DFT results

compound & space group & theory & lowest optical phonon at the zone centre (negative if imaginary) [cm⁻¹] \\
\hline
Pb$_{4}$Sn$_{3}$S$_{7}$ & Imm2 & PET-OMat-S (machine-learned potential) & -80.97 \\
Fe5AlSi4 & P4/mmm & PET-OMat-S (machine-learned potential) & 90.45 \\
Ti2WB2 & P4/mbm & HSE06 & 154.0 \\
KVN$_{2}$ & Fd$\bar{3}$m & PET-OMat-S+D3(BJ) (machine-learned potential) & -153.1 \\
Mg2CdHg3O6 & C2/m & r²SCAN & 69.01 \\
SmRhP & I4$_{1}$md & PET-OMat-S (machine-learned potential) & 81.20 \\
Ti$_{2}$TaW$_{5}$ & P4$_{2}$/mmc & PET-MAD-S 1.6 (machine-learned potential) & 113.9 \\
TiMo5Al2 & P-4m2 & SevenNet-l3i5 (machine-learned potential) & 121.7 \\
NbAu & Pnma & PET-OMat-S (machine-learned potential) & 27.52 \\
MnPd$_{2}$Ni$_{6}$ & C2/m & PET-OMat-S (machine-learned potential) & 129.4 \\
Ca$_{2}$Pb$_{3}$O$_{8}$ & C2/m & SevenNet-l3i5 (machine-learned potential) & 71.58 \\
TiV$_{6}$Mn$_{2}$ & C2/m & PET-OMat-S (machine-learned potential) & 97.56 \\